MgCoGe (space group P4/nmm, no. 129) by r2SCAN meta-GGA -> theoretical density 5.69 g/cc, energy above the lowest-energy combination of other phases -1 meV/atom, E$_{coh}$ 3.65 eV/atom, D(E$_{F}$) 0.41 per eV per atom
YAlS$_{3}$ (space group Ama2, no. 40) by r²SCAN+rVV10 -> theoretical density 2.78 g/cc, energy above the lowest-energy combination of other phases 65 meV/atom, E$_{coh}$ 5.26 eV/atom
Be$_{3}$PoTe$_{2}$ (space group Cmc2$_{1}$, no. 36) by r²SCAN+rVV10 -> theoretical density 5.83 g/cc, energy above the lowest-energy combination of other phases 8 meV/atom, E$_{coh}$ 3.52 eV/atom
Hg3S2O7 (space group C2/c), no spin by rev-vdW-DF2 -> theoretical density 6.36 g/cc
HgTa2O6 (space group Pnma) by r2SCAN meta-GGA -> theoretical density 9.14 g/cc, E$_{coh}$ 6.21 eV/atom
La$_{3}$Ag (space group R$\bar{3}$c, no. 167) by r²SCAN+rVV10 -> theoretical density 6.74 g/cc, energy above the lowest-energy combination of other phases 89 meV/atom, E$_{coh}$ 4.01 eV/atom, D(E$_{F}$) 1.18 per eV per atom
PdPtS$_{3}$ (space group P$\bar{1}$, no. 2) by r²SCAN+rVV10 -> theoretical density 6.36 g/cc, E$_{coh}$ 4.22 eV/atom, D(E$_{F}$) 0.204 per eV per atom
Pd$_{5}$GaSe (space group P4/mmm, no. 123) by r2SCAN meta-GGA -> theoretical density 10.19 g/cc, energy above the lowest-energy combination of other phases 23 meV/atom, E$_{coh}$ 4.08 eV/atom, D(E$_{F}$) 0.52 per eV per atom
ordered Ga$_{0.5}$Al$_{0.5}$Cl$_{2}$ (space group Pnna, no. 52) by r2SCAN meta-GGA -> theoretical density 2.38 g/cc, energy above the lowest-energy combination of other phases 14 meV/atom, E$_{coh}$ 3.41 eV/atom
NbV$_{5}$O$_{15}$ (space group Cm, no. 8) by r2SCAN meta-GGA -> theoretical density 3.55 g/cc, energy above the lowest-energy combination of other phases 64 meV/atom, E$_{coh}$ 5.94 eV/atom
AlB$_{2}$ (space group I4$_{1}$/amd, no. 141) by r2SCAN meta-GGA -> theoretical density 3.25 g/cc, energy above the lowest-energy combination of other phases 167 meV/atom, E$_{coh}$ 5.21 eV/atom, D(E$_{F}$) 0.14 per eV per atom [measured: AlB2 (P6/mmm): density 3.19 g/cm³ (298 K)]
TlPbCuSiO$_{4}$ (space group P2$_{1}$, no. 4) by r²SCAN+U -> theoretical density 7.13 g/cc, energy above the lowest-energy combination of other phases 40 meV/atom
TlPb$_{4}$LaSe$_{6}$ (space group I4$_{1}$/amd, no. 141) by r²SCAN+rVV10 -> theoretical density 7.69 g/cc, energy above the lowest-energy combination of other phases 28 meV/atom, E$_{coh}$ 3.90 eV/atom
Ba$_{3}$Au$_{4}$Ga$_{4}$ (space group Immm, no. 71) by r2SCAN meta-GGA -> theoretical density 8.65 g/cc, energy above the lowest-energy combination of other phases 40 meV/atom, E$_{coh}$ 3.47 eV/atom, D(E$_{F}$) 0.62 per eV per atom
ScCoB4 (space group Cmmm) by r2SCAN meta-GGA -> theoretical density 4.76 g/cc, energy above the lowest-energy combination of other phases -38 meV/atom, E$_{coh}$ 6.21 eV/atom, D(E$_{F}$) 0.26 per eV per atom
GeSiO(PO$_{4}$)$_{2}$ (space group P1, no. 1) by r2SCAN meta-GGA -> theoretical density 2.95 g/cc, energy above the lowest-energy combination of other phases -5 meV/atom, E$_{coh}$ 5.53 eV/atom
TiRuP$_{4}$ (space group P2/m, no. 10) by HSE06 hybrid DFT -> theoretical density 4.93 g/cc, energy above the lowest-energy combination of other phases 313 meV/atom
Ta$_{3}$B$_{8}$ (space group Fmmm, no. 69) by r2SCAN meta-GGA -> theoretical density 9.93 g/cc, E$_{coh}$ 7.29 eV/atom, D(E$_{F}$) 0.17 per eV per atom
Zn4Ga5Al3O16 (space group R3m) by r2SCAN meta-GGA -> theoretical density 5.60 g/cc, energy above the lowest-energy combination of other phases 26 meV/atom, E$_{coh}$ 5.02 eV/atom
SnPo (space group Fm$\bar{3}$m, no. 225) by r²SCAN+rVV10 -> theoretical density 8.02 g/cc, E$_{coh}$ 3.10 eV/atom, D(E$_{F}$) 0.013 per eV per atom
BS (space group C2/m, no. 12) by r2SCAN meta-GGA -> theoretical density 2.57 g/cc, energy above the lowest-energy combination of other phases 48 meV/atom, E$_{coh}$ 5.00 eV/atom
K$_{2}$C$_{6}$F (space group P$\bar{3}$m1, no. 164) by r2SCAN meta-GGA -> theoretical density 2.21 g/cc, energy above the lowest-energy combination of other phases 33 meV/atom, E$_{coh}$ 6.02 eV/atom, D(E$_{F}$) 0.23 per eV per atom
C$_{20}$H$_{56}$Br (space group C2, no. 5) by r²SCAN+rVV10 -> theoretical density 0.81 g/cc, energy above the lowest-energy combination of other phases 48 meV/atom, E$_{coh}$ 3.90 eV/atom, D(E$_{F}$) 0.03 per eV per atom
In$_{2}$S$_{3}$ (space group P6$_{3}$mc, no. 186) by r²SCAN+rVV10 -> theoretical density 4.81 g/cc, E$_{coh}$ 3.64 eV/atom [measured: In2S3 (I41/amd): cohesive energy 3.45 eV per atom (heats of formation); In2S3 (β, I41/amd): density 4.613 g/cm³ (single crystal)]
Zr$_{7}$TaN$_{8}$ (space group P$\bar{6}$m2, no. 187) by r2SCAN meta-GGA -> theoretical density 8.15 g/cc, energy above the lowest-energy combination of other phases 47 meV/atom, E$_{coh}$ 7.21 eV/atom, D(E$_{F}$) 0.21 per eV per atom
YAl$_{2}$C$_{2}$ (space group P$\bar{3}$m1, no. 164) by r2SCAN meta-GGA -> theoretical density 4.33 g/cc, energy above the lowest-energy combination of other phases 38 meV/atom, E$_{coh}$ 5.73 eV/atom, D(E$_{F}$) 0.19 per eV per atom
GaGeSe (space group P6$_{3}$mc, no. 186) by r²SCAN+D4 -> theoretical density 5.07 g/cc, energy above the lowest-energy combination of other phases 8 meV/atom
TiNbO$_{3}$N (space group C2/m, no. 12) by r²SCAN+U -> theoretical density 4.57 g/cc, energy above the lowest-energy combination of other phases 56 meV/atom
TiNbC$_{2}$ (space group R$\bar{3}$m, no. 166) by r2SCAN meta-GGA -> theoretical density 6.39 g/cc, energy above the lowest-energy combination of other phases 7 meV/atom, E$_{coh}$ 7.42 eV/atom, D(E$_{F}$) 0.30 per eV per atom
Na3GaVO4 (space group P3m1) by r2SCAN meta-GGA -> theoretical density 3.87 g/cc, energy above the lowest-energy combination of other phases 157 meV/atom, E$_{coh}$ 4.38 eV/atom, D(E$_{F}$) 0.17 per eV per atom
Cu2SiSe3 (space group Cc) by r2SCAN meta-GGA -> theoretical density 5.25 g/cc, energy above the lowest-energy combination of other phases 19 meV/atom, E$_{coh}$ 3.69 eV/atom [measured: density 5.237 g/cm³ (β, monoclinic, X-ray density)]
LiBiSe$_{2}$ (space group P4$_{1}$2$_{1}$2, no. 92) by r²SCAN+rVV10 -> theoretical density 6.43 g/cc, energy above the lowest-energy combination of other phases 27 meV/atom, E$_{coh}$ 3.19 eV/atom